DFT results

compound & symmetry & case & functional & calculated direct band gap [eV] & experiment \\
\hline
Sr₂AuP & Fm3̄m & - & DFT-HSE06 & 1.308 & - \\
SiC & I2₁2₁2₁ & - & DFT-HSE06 & 0.168 & SiC (cubic, F-43m): smallest direct gap 6.0 eV (300 K) \\
In₂GaP₃ & I4̄m2 & at 2 GPa & PBEsol0 & 2.318 & - \\
KCs2BP2 & I4/mmm & - & r2SCANh & 1.793 & - \\
SbP₃ & R3 & - & DFT-HSE06 & 1.470 & - \\
LaYO₃ & P3m1 & -2.25% biaxial strain in the (0001) plane, other dimensions held & LDA (VWN) & 4.341 & - \\
defect chalcopyrite CdGa₂S₄ & I4̄ & - & HSE06@PBE & 3.272 & smallest direct gap 3.25 eV (thiogallate, 300 K, forbidden transition, optical) \\
Zn₇S₆Se & R3m & - & DFT-r2SCAN & 2.155 & - \\